{"compound": "Pd7Cu5 (100) surface", "space_group": "C2/m", "system": "7.2 Å thick film", "method": "r2SCAN+SOC", "remark": "doubtful: it includes the strain energy of another functional's geometry", "surface energy per unit area [J m⁻²]": 1.70}
{"compound": "Nb2CSe2", "system": "substitutional P impurity at the C site in a sheet, 1-in-9 replacement", "method": "SG4", "average DOS within approximately ±0.4 eV of the Fermi level [states/eV per atom]": 0.237}
{"compound": "CaPtPdGa2", "space_group": "P4/nmm", "method": "r2SCAN meta-GGA", "average DOS within approximately ±0.4 eV of the Fermi level [states/eV per atom]": 0.453}
{"compound": "TiSn3S7Se", "space_group": "Pm", "system": "sheet, 1 layer", "method": "r2SCAN+D3(BJ)", "computed lowest direct bandgap [eV]": 1.007}
{"compound": "RbTlS", "space_group": "C2/m", "system": "neutral Tl-on-S antisite, 36-atom cell", "method": "r2SCAN+D3(BJ)", "M_tot per cell [μB]": 1, "largest atomic spin magnetic moment [μB]": 0.176}
{"compound": "HfTi2VSe8", "space_group": "P2/m", "system": "2D sheet, 1-layer slab", "method": "r2SCAN meta-GGA", "net magnetization [μ_B/atom]": 0.10}
{"compound": "ScOCl", "system": "substitutional Br impurity at the Cl site in a sheet, 1-in-8 replacement", "method": "HSE06 hybrid DFT", "substitution energy E_sub [eV]": 0.46}
{"compound": "Sr5Ca", "space_group": "Pmmn", "system": "substitutional Ba impurity at the Ca site, 1-in-4 replacement", "method": "r2SCAN meta-GGA", "unit-cell parameter a [Å]": 6.216, "b [Å]": 12.41, "unit cell dimension c [Å]": 8.642, "doped-site bond distance d_avg, averaged over the 12 nearest neighbours [Å]": 4.339, "volumetric strain based on volume per atom [%]": 1.422}